Simulation summary

Crystal, Case, Theory, Shortest Nb-Mo distance from the solute [Å], q_Bader of the Nb solute [e], Voronoi volume VV of solute Nb [Å³]
Nb impurity at the bcc-Mo Σ19(116)[1-10] STGB, "most stable solute configuration, Γ = 1/0.61 atoms/nm²", r2SCAN, 2.62, 0.82, 20.2